First-principles data

compound & case & method & remark & thermochemical threshold energy at 0 K [eV] \\
\hline
the gas-phase dissociative electron attachment e⁻ + PdH(acac) → Pd(acac)⁻ + H & acac: acetylacetonato & B2GP-PLYP-D3(BJ)//ωB97X-D3(BJ) & not checked against measurements & 1.29 \\
reaction ZrF₃(OH)(g) + e⁻ → ZrF₂(OH)⁻(g) + F(g) & - & B2GP-PLYP-D3(BJ)//ωB97X-D3(BJ) & not checked against measurements & 5.96 \\
gas-phase dissociative ionization e⁻ + Ir(acac)(C2H4) → Ir(C2H4) + acac⁺ (rearranged) + 2 e⁻ & acac: acetylacetonato & r²SCAN-D4//ωB97X-D3(BJ) & not checked against measurements & 12.24 \\
gas-phase DEA reaction NHBr₂ + e⁻ → NBr₂ + H⁻ & - & CCSD(T)//ωB97X-D3(BJ) & not checked against measurements & 2.78 \\
gas-phase dissociative electron attachment e⁻ + Mo(NtBu)(NH2) → Mo(NtBu)⁻ + NH2 & - & B2GP-PLYP-D3(BJ)//ωB97X-D3(BJ) & not checked against measurements; spin-contaminated & 3.44 \\
the gas-phase dissociative ionization e⁻ + CH2FCN → CHFCN⁺ + H + 2 e⁻ & parent molecule: fluoroacetonitrile & r²SCAN-D4//ωB97X-D3(BJ) & - & 13.56 \\
gas-phase dissociative ionization e⁻ + n-C5H12 → nBu + CH3⁺ + 2 e⁻ & parent molecule: pentane & r²SCAN-D4//ωB97X-D3(BJ) & - & 13.54 \\
the gas-phase ion-pair formation e⁻ + MoCp2(NH2)2 → MoCp(NH2)2⁺ + Cp⁻ + e⁻ & - & B2GP-PLYP-D3(BJ)//ωB97X-D3(BJ) & not checked against measurements; a ground state's spin is unsure & 6.75 \\
gas-phase reaction e + Pt(C₂H₄)(CO)₃ → C₂H₄⁺ + Pt(CO)₃ + 2e & - & r²SCAN-D4//ωB97X-D3(BJ) & not checked against measurements & 10.60 \\
gas-phase dissociative ionization e⁻ + Ir(acac)(chd) → Ir(acac)⁺ + chd + 2 e⁻ & acac: acetylacetonato, chd: 1,3-cyclohexadiene & ωB97M-V//ωB97X-D3(BJ) & not checked against measurements & 10.96 \\
gas-phase reaction e + Ti(OH)₃ → OH⁺ + Ti(OH)₂ + 2e & - & B2GP-PLYP-D3(BJ)//ωB97X-D3(BJ) & not checked against measurements & 17.99 \\
gas-phase ion-pair formation e⁻ + PhNMe2 → C7H8N⁺ (SMILES C[N]c1ccccc1) + CH3⁻ + e⁻ & parent molecule: N,N-dimethylaniline & PBE0-D3(BJ)//ωB97X-D3(BJ) & not checked against measurements & 10.64 \\